First-principles data

According to r²SCAN, an In atom (bonded to 5 O; 2.62 Å from the defect) at interstitial H (charge -1; as a hydroxyl; nearest metals In at 2.6 Å, In at 2.7 Å, In at 3.2 Å, In at 3.2 Å and In at 3.4 Å) in a-In-Zn-O (cation ratio In:Zn = 1:1) (remark: such values missed their lab check, which had only other elements; a learned potential made the glass; it may ionize in a larger cell; metals trap two of the electrons, and in HSE06 such forms are almost never as stable as charge +1) has a C_Q (e²qQ/h) of ¹¹⁵In of -150 MHz and an asymmetry ηQ of the quadrupole coupling tensor of 0.06.
At the r²SCAN level, an O atom (bonded to 1 Ga and 3 Zn; 3.04 Å from the defect) at interstitial H (charge +1; as a hydroxyl; nearest metals Ga at 2.4 Å, Zn at 2.5 Å, Zn at 2.6 Å, Zn at 2.8 Å and Ga at 2.9 Å) in a-Ga-Zn-O (cation ratio Ga:Zn = 1:2) (remark: such values missed their lab check; a learned potential made the glass; includes a lasting rearrangement of the glass; the sign means little, as η is near 1) shows a C_Q(¹⁷O) of -2.28 MHz and an asymmetry ηQ of the quadrupole coupling tensor of 0.97.
At the HSE06 (relaxed in HSE06) level, hydrogen interstitial (H_i) in a-In-Sn-Zn-O with In:Sn:Zn = 3:1:2 (remark: a learned potential made the glass; not checked against measurements; the RPA puts such levels lower in energy) shows a between-sample standard deviation of the +1/-1 thermodynamic transition level, with each charge state at its energetically most favorable site and the -1 state restricted to the hydride of 0.09 eV.
According to HSE06 on r2SCAN geometries, an In atom (bonded to 6 O; 2.88 Å from the defect) at interstitial H (charge -1; as a hydroxyl; nearest metals Zn at 2.5 Å, Zn at 2.6 Å, In at 2.7 Å, In at 2.8 Å and In at 2.9 Å) in a-In-Zn-O (cation ratio In:Zn = 2:1) (remark: such values missed their lab check, which had only other elements; a learned potential made the glass; metals trap two of the electrons, and in HSE06 such forms are almost never as stable as charge +1; includes a lasting rearrangement of the glass) has a C_Q (e²qQ/h) of ¹¹⁵In of -197 MHz.
At the LAK on r2SCAN geometries level, a Zn atom (neighbours O at 1.96, 2.00 and 2.14 Å; H at 1.63 Å; nearest metal Ga at 2.86 Å; 1.63 Å from the defect) at an O vacancy holding one H (charge +1; as H on metal; the missing O was bonded to 2 Ga and 2 Zn; nearest metals Zn at 1.9 Å, Ga at 1.9 Å, Zn at 2.4 Å, Ga at 2.4 Å and Zn at 3.4 Å) in amorphous Ga-Zn oxide (Ga:Zn = 2:1) (remark: such values missed their lab check; a learned potential made the glass) shows a ⁶⁷Zn quadrupole coupling constant (C_Q) of 24.5 MHz and an asymmetry ηQ of the quadrupole coupling tensor of 0.35.
According to ωB97M-V//r2SCAN+rVV10, the reaction MoO2Cl2 → MoO2Cl* + Cl* (dissociative adsorption) on bare bixbyite In2O3(111) (1.78 nm² cell) (remark: not checked against measurements; the product has a lower form) has an energy of the product relative to the separated reactants of -2.84 eV and an energy change from the separated reactants to the product, at the best site located of -3.22 eV.
According to PBE0-D4//rev-vdW-DF2, solid Ga2(C7H13N2)2(Me)4 (C7H13N2 has SMILES CC(C)[N-]C1=NCCC1) (molecular crystal, sp. gr. P21/c, Z(primitive) = 2, assumed isotypic with the Al analogue) (remark: the same calculation in rev-vdW-DF2 missed its lab check on differences between like compounds; melting and decomposition are ignored; this method overstates metal-organics' vapor pressures, on average over tenfold) has a log10 vapour pressure (Pa) at 25 °C of -0.7.
According to ωB97M-V//r2SCAN+rVV10, Hf(NMe2)4 adsorbed on Ge(100)-(2×1), with one SH and one H on each dimer, and every SH on the same side of the row (coverage 0.78 per nm², intact) (remark: not checked against measurements; at best metastable, as a reacted form is lower in r2SCAN+rVV10) has an adsorbate binding energy Eb (more negative = stronger binding) of -0.88 eV.
At the PBEsol ΔSCF on r2SCAN geometries level, the (Mg_{Zr} + C_{O}) complex in monoclinic ZrO₂ (charge -2, on the O site with 3 Zr at 2.05 to 2.16 Å, atom: O with 2 Zr at 2.01 to 2.14 Å and 1 Mg at 2.06 Å, 2.1 Å from the defect) (remark: such values missed their lab check) shows an O 1s binding energy shift with respect to the corresponding site in the pristine bulk of -0.73 eV and an O 1s core-level shift with respect to the site-averaged pristine bulk value of -0.96 eV.
According to detailed balance with unit sticking on rev-vdW-DF2, Al(CH3CH(CH2)CH3)2(dmap) adsorbed on Al/Cu-terminated η2-CuAl(001) (axes b < c < a) (dmap: 1-dimethylamino-2-propoxide) (remark: this method missed its lab check on binding energies) has a common logarithm of the desorption rate coefficient k_des in s⁻¹ at 200 °C of -4.1, a common logarithm of the desorption rate coefficient k_des in s⁻¹ at 300 °C of 0.0 and a common logarithm of the desorption rate coefficient k_des in s⁻¹ at 400 °C of 2.9.
According to HSE06 on r2SCAN geometries, an O atom (bonded to 4 In; 3.74 Å from the defect) at interstitial H (charge -1; as H on metal; nearest metals In at 1.7 Å, Zn at 2.2 Å, Ga at 3.0 Å, In at 3.1 Å and In at 3.5 Å) in amorphous indium gallium zinc oxide with an atomic ratio of In:Ga:Zn = 10:1:1 (remark: such values missed their lab check; a learned potential made the glass; usually not the lowest form at this charge; includes a lasting rearrangement of the glass) has a C_Q(¹⁷O) of 2.33 MHz.
At the r²SCAN level, an In atom (bonded to 6 O at 2.06 to 2.43 Å) in amorphous In-Ga oxide (In:Ga = 1:2) (defect-free, quenched sample 4) (remark: such values missed their lab check, which had only other elements; a learned potential made the glass) shows a C_Q (e²qQ/h) of ¹¹⁵In of 315 MHz and an asymmetry ηQ of the quadrupole coupling tensor of 0.39.
At the HSE06 level, the (V_{O} + Nb_{Hf}) complex in monoclinic HfO₂ [P2₁/c] (charge 0, spin 1/2, on the O site with 4 Hf at a mean 2.20 Å, about C1 symmetry, nucleus: Hf with 7 O at 2.04 to 2.24 Å, 3.4 Å from the atom with the most spin) (remark: hardly checked against measurements for such a metal; the isotropic part lacks core polarization) shows a ¹⁷⁷Hf A-tensor eigenvalue of smallest magnitude of 13.0 MHz, a hafnium-177 hyperfine interaction tensor eigenvalue with the middle absolute value of 13.6 MHz and a hafnium-177 hyperfine interaction tensor eigenvalue farthest from zero of 14.2 MHz.
At the r2SCAN + one-dimensional multiphonon theory with HSE06 coupling level, an As_{Ga} center in β-Ga₂O₃ (Ga site in a shell of 4 O, mean radius 1.84 Å, charge states +2 and +1 with net moments of 0 μB and 1 μB respectively) (remark: one charge is never the lowest (negative U); the host also self-traps holes; the repulsion is overstated; such values missed their lab check badly, and real capture can be far faster) shows a hole capture cross section by direct multiphonon emission at 300 K for the defect in charge state +1 of 2.8e-22 cm².
At the HISS level, oxygen vacancy near the a-La₂O₃/a-SiO₂ interface (0.5 angstroms inside the La₂O₃ (amorphous) from interface 1) (remark: one site in one model; shallow levels aren't counted; a nearby site is lower; a lower state of another sort isn't counted; a lower structure may be missing) shows a stable charge state at the VBM of amorphous La₂O₃ of 2 e and a stable charge state with the Fermi level at the conduction band minimum of a-La₂O₃ of 0.00 e.
At the r2SCAN with HSE06 band edges level, a Nᵢ center in ferroelectric SrBi₂Ta₂O₉ (remark: a lower state may be missing; an unsure finite-size correction; the host's gap is unsure) shows a trap level Et − Ev (+3/+5) of 1.49 eV and a trap depth Ec − Et (+3/+5) of 2.28 eV.